DFT results

At the HSE06 level, Rb3UTe4 (P2/c) shows a calculated direct band gap of 1.38 eV. According to HSE06, BiGaO3 (Pcca) has a calculated direct band gap of 3.17 eV, a calculated E_gap with SO coupling of 2.91 eV and a calculated Eg^dir (with SOC) of 2.97 eV. According to HSE06, K6Cl5F (C2/m) has a calculated direct band gap of 6.56 eV and a calculated E_gap with SO coupling of 6.53 eV. According to HSE06, MgTe (Pmmn, #59) has a calculated direct band gap of 3.24 eV, a calculated E_gap with SO coupling of 3.01 eV and a calculated Eg^dir (with SOC) of 3.01 eV. Experimentally, MgTe (phase not stated) has a band gap of 3.49 eV. Experimentally, MgTe (zincblende, F-43m) has a band gap of 3.4 eV (direct, low temperature). According to HSE06, Ca5Al2Sb6 (Pbam) has a calculated direct band gap of 0.63 eV, a calculated E_gap with SO coupling of 0.55 eV and a calculated Eg^dir (with SOC) of 0.55 eV. Experiment gives it an optical gap of 0.65 eV (Ca5Ga2As6 type, optical absorption) and a band gap of 0.5 eV. At the HSE06 level, C12H24N3O12Tb (R3) (remark: 4f levels left out) shows a calculated direct band gap of 6.71 eV. At the HSE06 level, Ac2(CN2)S2 (C2/m, #12) shows a calculated direct band gap of 4.32 eV, a calculated E_gap with SO coupling of 4.07 eV and a calculated Eg^dir (with SOC) of 4.30 eV. According to HSE06, CsSc2F7 (Cmmm) has a calculated direct band gap of 8.20 eV and a calculated E_gap with SO coupling of 7.92 eV. At the HSE06 level, Ac2UAs2N2 (C2/m, #12) shows a calculated direct band gap of 1.66 eV, a calculated E_gap with SO coupling of 1.30 eV and a calculated Eg^dir (with SOC) of 1.50 eV. At the HSE06 level, LiPaI6 (C2, #5) shows a calculated direct band gap of 2.46 eV, a calculated E_gap with SO coupling of 2.17 eV and a calculated Eg^dir (with SOC) of 2.21 eV. According to HSE06, KBeP (Pnma, #62) has a calculated direct band gap of 2.88 eV and a calculated E_gap with SO coupling of 2.79 eV. According to HSE06, Tl3PaSe4 (Cmmm, #65) has a calculated direct band gap of 1.33 eV, a calculated E_gap with SO coupling of 0.68 eV and a calculated Eg^dir (with SOC) of 1.03 eV. At the HSE06 level, Na2CuAs (Cmcm, #63) shows a calculated direct band gap of 1.38 eV and a calculated E_gap with SO coupling of 1.28 eV. At the r²SCAN level, RbCaGaF6 (Imma, #74) shows a calculated direct band gap of 6.91 eV. At the HSE06 level, KCmS4 (P4/nbm, #125) shows a calculated direct band gap of 2.74 eV and a calculated E_gap with SO coupling of 2.05 eV. According to r²SCAN+U+rVV10, TlCdFe2Br8 (P1, #1) has a calculated direct band gap of 1.22 eV and a calculated E_gap with SO coupling of 1.22 eV. At the r²SCAN level, NiZr2S4 (Cm, #8) shows a calculated direct band gap of 0.18 eV. According to HSE06, Ca4UN4 (C2/m, #12) has a calculated direct band gap of 1.28 eV. At the r²SCAN+rVV10 level, Cs2LaInBr6 (P2_1/c, #14) shows a calculated direct band gap of 3.17 eV. At the HSE06 level, Ba2CoPtO6 (P-3m1, #164) shows a calculated direct band gap of 2.51 eV and a calculated E_gap with SO coupling of 2.35 eV. According to GW (G0W0 from r²SCAN), Sb2TeS2 (R3m, #160) has a calculated direct band gap of 1.03 eV, a QP weight at the VBM of 0.75, a quasiparticle weight at the conduction band minimum of 0.77, a calculated E_gap with SO coupling of 0.66 eV and a calculated Eg^dir (with SOC) of 0.71 eV. According to r²SCAN+rVV10, α-Mg3Bi2 (P-3m1) has a calculated direct band gap of 0.45 eV and a calculated E_gap with SO coupling of 0.00 eV. Measurements on Mg3Bi2 (amorphous) find an optical gap of 0.26 eV (film, 85 K, as deposited, unannealed, optical absorption). At the HSE06 level, C28H24N6NiO4S4 (P-1, #2) shows a calculated direct band gap of 1.81 eV and a calculated E_gap with SO coupling of 1.74 eV. At the HSE06 level, orthorhombic RhF6 shows a calculated direct band gap of 2.80 eV. At the r²SCAN level, SrAg2O2 (I4_1/amd, #141) shows a calculated direct band gap of 1.79 eV. At the HSE06 level, ordered Mg0.75Cd0.25O (Pmmm, #47) shows a calculated direct band gap of 4.39 eV and a calculated E_gap with SO coupling of 3.44 eV. At the HSE06 level, SmPaGe2O8 (I-4m2, #119) (remark: 4f levels left out) shows a calculated direct band gap of 4.92 eV, a calculated E_gap with SO coupling of 4.49 eV and a calculated Eg^dir (with SOC) of 4.53 eV. According to HSE06, CaYAgTe3 (P2_1/m, #11) has a calculated direct band gap of 1.27 eV, a calculated E_gap with SO coupling of 0.98 eV and a calculated Eg^dir (with SOC) of 1.12 eV. According to HSE06, GdSeF (P4/nmm, #129) has a calculated direct band gap of 1.82 eV. According to HSE06, Cu2Ti3V(PO4)6 (P1, #1) has a calculated direct band gap of 0.12 eV. At the HSE06 level, BaSr2AlO4F (I4/mcm, #140) shows a calculated direct band gap of 6.21 eV and a calculated E_gap with SO coupling of 6.12 eV. At the r²SCAN+rVV10 level, Fr3Sb2Br9 (P-3m1, #164) shows a calculated direct band gap of 2.05 eV, a calculated E_gap with SO coupling of 1.92 eV and a calculated Eg^dir (with SOC) of 1.94 eV.